DFT results

* Y2ScCu3 (space group P4/mmm): DFT-r2SCAN shear modulus 39.1 GPa, Young's modulus 101 GPa, Poisson ratio 0.29, density 5.89 g/cm³, hydrostatic bulk modulus 80.9 GPa, universal anisotropy index 0.01
* U₄Al₇Si₅ (space group I4/mmm, No. 139): DFT-r2SCAN shear modulus 75.2 GPa, Young's modulus 173 GPa, Poisson ratio 0.15, density 7.27 g/cm³, hydrostatic bulk modulus 81.8 GPa, universal anisotropy index 0.14
* Ca₂YGa₆ (space group P6/mmm, No. 191): DFT-r2SCAN shear modulus 48.0 GPa, Young's modulus 114 GPa, Poisson ratio 0.19, density 4.91 g/cm³, hydrostatic bulk modulus 57.8 GPa, universal anisotropy index 0.55
* Ti2NbBi (space group P4/mmm): DFT-r2SCAN shear modulus 62.6 GPa, Young's modulus 161 GPa, Poisson ratio 0.29, density 8.72 g/cm³, hydrostatic bulk modulus 126 GPa, universal anisotropy index 0.08
* Ho₂Fe₃Si₅ (space group P4/mnc, No. 128): DFT-r2SCAN shear modulus 108 GPa, Young's modulus 257 GPa, Poisson ratio 0.19, density 7.34 g/cm³, hydrostatic bulk modulus 137 GPa, universal anisotropy index 0.13
* InBr2Cl (space group C2): r2SCAN+rVV10 shear modulus 9.0 GPa, Young's modulus 22.7 GPa, Poisson ratio 0.27, density 4.37 g/cm³, hydrostatic bulk modulus 15.3 GPa, universal anisotropy index 1.4
* Cs₄KLiGa₂F₁₂ (space group R-3m, No. 166): DFT-r2SCAN shear modulus 16.5 GPa, Young's modulus 42.9 GPa, Poisson ratio 0.30, density 4.47 g/cm³, hydrostatic bulk modulus 35.9 GPa, universal anisotropy index 0.08
* BaSrAs2 (space group Cm): r2SCAN+rVV10 shear modulus 21.2 GPa, Young's modulus 54.0 GPa, Poisson ratio 0.27, density 5.04 g/cm³, hydrostatic bulk modulus 39.6 GPa, universal anisotropy index 0.75
* AgCrTiS₄ (space group P2, No. 3): DFT-r2SCAN shear modulus 22.1 GPa, Young's modulus 58.9 GPa, Poisson ratio 0.33, density 4.16 g/cm³, hydrostatic bulk modulus 54.5 GPa, universal anisotropy index 4.2
* BaCa₂Sb₂ (space group P-3m1, No. 164): r2SCAN+rVV10 shear modulus 18.9 GPa, Young's modulus 47.7 GPa, Poisson ratio 0.26, density 3.98 g/cm³, hydrostatic bulk modulus 32.6 GPa, universal anisotropy index 0.43
* SrTiTeO₆ (space group P-31c, No. 163): DFT-r2SCAN shear modulus 47.4 GPa, Young's modulus 123 GPa, Poisson ratio 0.30, density 4.76 g/cm³, hydrostatic bulk modulus 92.8 GPa, universal anisotropy index 1.2
* NpNi₂ (space group Fd-3m, No. 227): DFT-r2SCAN shear modulus 50.9 GPa, Young's modulus 135 GPa, Poisson ratio 0.33, density 13.2 g/cm³, hydrostatic bulk modulus 131 GPa, universal anisotropy index 0.02
* Mg₂B (space group P-3m1, No. 164): DFT-r2SCAN shear modulus 45.3 GPa, Young's modulus 112 GPa, Poisson ratio 0.23, density 2.08 g/cm³, hydrostatic bulk modulus 66.3 GPa, universal anisotropy index 2.1
* In₂Sn₂O₇ (space group Fd-3m, No. 227): DFT-r2SCAN shear modulus 80.8 GPa, Young's modulus 212 GPa, Poisson ratio 0.31, density 7.17 g/cm³, hydrostatic bulk modulus 187 GPa, universal anisotropy index 0.64
* Ba₄PtO (space group Cmcm, No. 63): DFT-r2SCAN shear modulus 7.4 GPa, Young's modulus 19.3 GPa, Poisson ratio 0.30, density 4.68 g/cm³, hydrostatic bulk modulus 15.2 GPa, universal anisotropy index 1.0
* Ru5Ir3 (space group Pmm2): DFT-r2SCAN shear modulus 185 GPa, Young's modulus 473 GPa, Poisson ratio 0.28, density 16.3 g/cm³, hydrostatic bulk modulus 355 GPa, universal anisotropy index 0.21
* Lu2Mo3O12 (space group C2/c): DFT-r2SCAN shear modulus 38.9 GPa, Young's modulus 101 GPa, Poisson ratio 0.30, density 6.29 g/cm³, hydrostatic bulk modulus 84.1 GPa, universal anisotropy index 0.42
* SrCaAs₂ (space group P-62m, No. 189): r2SCAN+rVV10 shear modulus 27.5 GPa, Young's modulus 69.1 GPa, Poisson ratio 0.26, density 4.06 g/cm³, hydrostatic bulk modulus 47.3 GPa, universal anisotropy index 0.09
* C₅H₁₁CoNO₇S (space group P2₁, No. 4): r2SCAN+rVV10 shear modulus 11.3 GPa, Young's modulus 29.7 GPa, Poisson ratio 0.32, density 2.06 g/cm³, hydrostatic bulk modulus 26.6 GPa, universal anisotropy index 1.1
* Ta₃Zn₃N (space group Fd-3m, No. 227): DFT-r2SCAN shear modulus 120 GPa, Young's modulus 301 GPa, Poisson ratio 0.25, density 12.9 g/cm³, hydrostatic bulk modulus 203 GPa, universal anisotropy index 0.03
* CaAu₂P₄ (space group Fddd, No. 70): DFT-r2SCAN shear modulus 14.5 GPa, Young's modulus 39.9 GPa, Poisson ratio 0.38, density 6.13 g/cm³, hydrostatic bulk modulus 50.1 GPa, universal anisotropy index 4.2
* ScMgCu4In2 (space group P4/mmm): DFT-r2SCAN shear modulus 44.4 GPa, Young's modulus 116 GPa, Poisson ratio 0.31, density 7.21 g/cm³, hydrostatic bulk modulus 99.1 GPa, universal anisotropy index 2.2
* Ta₇Al₆ (space group R-3m, No. 166): DFT-r2SCAN shear modulus 98.6 GPa, Young's modulus 249 GPa, Poisson ratio 0.27, density 11 g/cm³, hydrostatic bulk modulus 177 GPa, universal anisotropy index 0.13
* Sb₃Te₂Se₂ (space group C2/m, No. 12): r2SCAN+rVV10 shear modulus 10.7 GPa, Young's modulus 29.1 GPa, Poisson ratio 0.36, density 6.05 g/cm³, hydrostatic bulk modulus 32.4 GPa, universal anisotropy index 1.3